Compound; Space group; Method; Theoretical band-gap energy [eV]
UBi; Fm3̄m, No. 225; HSE; 0.00